Formula  Symmetry  System  Method  Remark  Result
Ti2WGe6  C222  +3% biaxial strain in the (001) plane, other dimensions held  DFT (LDA)  -  mean density of states in a window of roughly ±0.2 eV centred on EF 0.347 states/eV per atom
Ni2NBr  P-4m2  -  DFT (r2SCAN)  -  mean density of states in a window of roughly ±0.2 eV centred on EF 0.695 states/eV per atom
delta-WN  P-6m2  +1.5% uniaxial strain along [11-20]  DFT (r2SCAN)  -  mean density of states in a window of roughly ±0.2 eV centred on EF 0.491 states/eV per atom; Fermi velocity averaged over the Fermi surface 7.272 10⁵ m/s; E(ε) − E(0) 3.684 meV atom⁻¹; tension-positive uniaxial stress 7.942 GPa
Ni3Sn4  C2/m  +1% uniaxial strain along [010]  DFT (LDA)  -  mean density of states in a window of roughly ±0.2 eV centred on EF 0.461 states/eV per atom
ZrCdO2Se  P4/mmm  with the lattice vectors of CdTiO2Se  DFT (PBE)  doubtful: a control may not isolate what it is meant to, or may not be quite as described  mean density of states in a window of roughly ±0.2 eV centred on EF 0.238 states/eV per atom
VBiTe4  P2/m  -  DFT (PBE)  -  mean density of states in a window of roughly ±0.2 eV centred on EF 0.596 states/eV per atom; spin polarization near the Fermi level 38.86 %; largest local magnetic moment (spin contribution) 1.155 μ_B
PdCoHfSi2  Cmme  -  SCAN  -  mean density of states in a window of roughly ±0.2 eV centred on EF 0.510 states/eV per atom
MnP-type chromium phosphide  Pnma  biaxially strained by -3% in the (100) plane  DFT (PBE)  -  mean density of states in a window of roughly ±0.2 eV centred on EF 0.788 states/eV per atom; E(ε) − E(0) 26.61 meV atom⁻¹; average in-plane stress (σxx + σyy)/2 (tensile > 0) -12.12 GPa